DFT results

Within r2SCAN+rVV10, trigonal Rb3H2I in P-3m1 is found to have a valence-band separation Ev1 − Ev2 of 0.13 eV.
Within r2SCAN+rVV10, KAgCl2 in Cmcm is found to have a valence-band separation Ev1 − Ev2 of 0.13 eV.
rhombohedral Ga2RaSb2O7 in R32 was studied in r2SCAN, where its valence-band separation Ev1 − Ev2 equals 0.44 eV.
tetragonal Ag5CsTe3 in P42/mnm was studied in r2SCAN+rVV10, where its valence-band separation Ev1 − Ev2 equals 0.00 eV.
rhombohedral Ca2NaKBr6 in R3 was studied in r2SCAN+rVV10, where its valence-band separation Ev1 − Ev2 equals 0.01 eV.
monoclinic C19H17N in P21 was studied in r2SCAN+rVV10, where its valence-band separation Ev1 − Ev2 equals 0.03 eV.
Within r2SCAN+rVV10, monoclinic IrInSe3 in C2/m is found to have a valence-band separation Ev1 − Ev2 of 0.51 eV.
Within r2SCAN+rVV10, monoclinic C11H13N2O5PZn in P21 is found to have a valence-band separation Ev1 − Ev2 of 0.00 eV.
Within r2SCAN+rVV10, tetragonal Rb5Br4Cl in I4/mmm is found to have a valence-band separation Ev1 − Ev2 of 0.00 eV.
trigonal LaSrCsBr6 in P-31c was studied in r2SCAN+rVV10, where its valence-band separation Ev1 − Ev2 equals 0.00 eV.
AgScSnS3 in Cmcm was studied in r2SCAN, where its valence-band separation Ev1 − Ev2 equals 0.18 eV.
triclinic C14H32N6 in P-1 was studied in r2SCAN+rVV10, where its valence-band separation Ev1 − Ev2 equals 0.00 eV.